{"formula": "NaAu3O2", "sg": "P-3m1", "xc": "MACE-MPA-0 (machine-learned potential)", "elastic constant C11 [GPa]": 19.81, "elastic constant C12 [GPa]": 19.19, "elastic constant C13 [GPa]": 5.02, "elastic constant C33 [GPa]": 17.56, "elastic constant C44 [GPa]": -3.50}
{"formula": "LaFe2Ge2", "sg": "I4/mmm", "measured": "a = 4.11, c = 10.581 Å (CeAl2Ga2 type)", "xc": "DFT-PBE", "density [g/cm³]": 7.526, "mean distance to the nearest neighbour [Å]": 2.535, "lattice constant a [Å]": 4.143, "lattice constant c [Å]": 10.18, "mean distance from the Ge site to its 4 nearest neighbours [Å]": 2.354}
{"formula": "ScNbH2", "sg": "Pmmm", "xc": "DFT-PBEsol", "density of states within about 0.2 eV of the Fermi level [states/eV per atom]": 0.468}
{"formula": "Cd3AsSb", "sg": "No. 67", "xc": "PET-MAD-S 1.6 (machine-learned potential)", "formation energy [eV/atom]": 0.02}